Formula & Symmetry & Functional & Result \\
\hline
TiV2Ir & P42/mmc & r2SCAN meta-GGA & average QTAIM atomic volume of Ti 10.0 Å^3; average QTAIM atomic volume of V 11.2 Å^3; average QTAIM atomic volume of Ir 24.1 Å^3 \\
CeEr3S6 & P21/m & r2SCAN meta-GGA & average QTAIM atomic volume of Ce 19.8 Å^3; average QTAIM atomic volume of Er 14.8 Å^3; average QTAIM atomic volume of S 28.0 Å^3 \\
NaBiCuBr5 & C2/c & r2SCAN+rVV10 & average QTAIM atomic volume of Na 11.3 Å^3; average QTAIM atomic volume of Bi 22.4 Å^3; average QTAIM atomic volume of Cu 15.6 Å^3; average QTAIM atomic volume of Br 39.1 Å^3 \\
HoRh2Si2 & I4/mmm & r2SCAN meta-GGA & average QTAIM atomic volume of Ho 15.3 Å^3; average QTAIM atomic volume of Rh 18.6 Å^3; average QTAIM atomic volume of Si 13.9 Å^3 \\
Ba3Ca4Mg & P4/mmm & r2SCAN meta-GGA & average QTAIM atomic volume of Ba 48.0 Å^3; average QTAIM atomic volume of Ca 46.3 Å^3; average QTAIM atomic volume of Mg 58.7 Å^3 \\
YRhGa5 & P4/mmm & r2SCAN meta-GGA & average QTAIM atomic volume of Y 14.9 Å^3; average QTAIM atomic volume of Rh 19.6 Å^3; average QTAIM atomic volume of Ga 18.2 Å^3 \\
Ca3Ag4Si4 & Immm & r2SCAN meta-GGA & average QTAIM atomic volume of Ca 14.3 Å^3; average QTAIM atomic volume of Ag 23.5 Å^3; average QTAIM atomic volume of Si 23.2 Å^3 \\
MgTiRhZn & P4mm & r2SCAN meta-GGA & average QTAIM atomic volume of Mg 6.0 Å^3; average QTAIM atomic volume of Ti 10.1 Å^3; average QTAIM atomic volume of Rh 24.8 Å^3; average QTAIM atomic volume of Zn 21.9 Å^3 \\
C2H6N2O & P212121 & r2SCAN+rVV10 & average QTAIM atomic volume of C 6.6 Å^3; average QTAIM atomic volume of H 4.6 Å^3; average QTAIM atomic volume of O 16.2 Å^3; average QTAIM atomic volume of N 15.8 Å^3 \\
Cr3Pt12In & P4/mmm & r2SCAN meta-GGA & average QTAIM atomic volume of Cr 9.5 Å^3; average QTAIM atomic volume of Pt 16.8 Å^3; average QTAIM atomic volume of In 12.7 Å^3 \\
TiSnS4 & C2/m & r2SCAN+rVV10 & average QTAIM atomic volume of Ti 8.9 Å^3; average QTAIM atomic volume of Sn 14.0 Å^3; average QTAIM atomic volume of S 26.5 Å^3 \\
CeMo6S8 & R-3 & r2SCAN meta-GGA & average QTAIM atomic volume of Ce 20.5 Å^3; average QTAIM atomic volume of Mo 13.3 Å^3; average QTAIM atomic volume of S 22.4 Å^3 \\